DFT results

When SrMg12 (space group I4/mmm, No. 139) is calculated with DFT (r2SCAN), the Sr 4d partial density of states at the Fermi level per eV per Sr atom is 0.95.
We ran DFT (r2SCAN) on ScPdAgAu (space group I-4m2, No. 119) and found that its Sc 3d partial density of states at the Fermi level per eV per Sc atom is 0.72, its Pd 4d partial density of states at the Fermi level per eV per Pd atom is 0.12, its Ag 4d partial density of states at the Fermi level per eV per Ag atom is 0.039 and its Au 5d partial density of states at the Fermi level per eV per Au atom is 0.045.
We ran DFT (r2SCAN) on LaMgMnSi2 (space group I-4m2, No. 119) and found that its La 5d partial density of states at the Fermi level per eV per La atom is 0.43, its La 4f partial density of states at the Fermi level per eV per La atom is 0.070, its Mn 3d partial density of states at the Fermi level per eV per Mn atom is 0.38 and its Si 3p partial density of states at the Fermi level per eV per Si atom is 0.16.
We ran DFT (r2SCAN) on La2Ni3AuGe4 (space group P-4m2, No. 115) and found that its La 5d partial density of states at the Fermi level per eV per La atom is 0.57, its La 4f partial density of states at the Fermi level per eV per La atom is 0.087, its Ni 3d partial density of states at the Fermi level per eV per Ni atom is 0.61, its Au 5d partial density of states at the Fermi level per eV per Au atom is 0.14, its Ge 4s partial density of states at the Fermi level per eV per Ge atom is 0.045 and its Ge 4p partial density of states at the Fermi level per eV per Ge atom is 0.34.
We ran DFT (r2SCAN) on VMn4Co10Si5 (space group R-3m, No. 166) and found that its V 3d partial density of states at the Fermi level per eV per V atom is 0.82, its Mn 3d partial density of states at the Fermi level per eV per Mn atom is 0.26, its Co 3d partial density of states at the Fermi level per eV per Co atom is 0.20 and its Si 3p partial density of states at the Fermi level per eV per Si atom is 0.14.
We ran DFT (r2SCAN) on MgMo2Si2 (space group P4/mbm, No. 127) and found that its Mo 4d partial density of states at the Fermi level per eV per Mo atom is 0.30 and its Si 3p partial density of states at the Fermi level per eV per Si atom is 0.039.
When HfZr2O (space group Pnna, No. 52) is calculated with DFT (r2SCAN), the Hf 5d partial density of states at the Fermi level per eV per Hf atom is 0.43, the Zr 4d partial density of states at the Fermi level per eV per Zr atom is 0.52 and the O 2p partial density of states at the Fermi level per eV per O atom is 0.028.
When Y2Mg3In (space group Fmmm, No. 69) is calculated with DFT (r2SCAN), the Y 4d partial density of states at the Fermi level per eV per Y atom is 1.30, the In 5s partial density of states at the Fermi level per eV per In atom is 0.012 and the In 5p partial density of states at the Fermi level per eV per In atom is 0.49.